Computed values

- indium gallium zinc oxide (ZnInGaO4) [R3m], In-site Au, ordered model, charge +2, no free-carrier scattering, averaged over directions: r²SCAN + T-matrix and Boltzmann transport (remark: this method missed its lab check on dopants that give free carriers; the defect's scattering is probably a little low; the change in the bonds probably reaches beyond the atoms calculated; the real, disordered material conducts heat much less well) defect concentration nd that lowers κL by 10% at 300 K 5.6e+19 cm^-3